Computed values

In experiments on InSb (F-43m), the ionisation energy is 4.77 eV. Calculations on a wurtzite InSb(11-20) slab (P63mc, no. 186) (9.2 Å thick film) with PBEsol yield an ionization potential of 4.79 eV.